Calculated properties

[r2SCAN+rVV10 and PBEsol+U] Ba2Cu2USe5 [C2/m]: ionic dielectric constant ε_ion = 6.52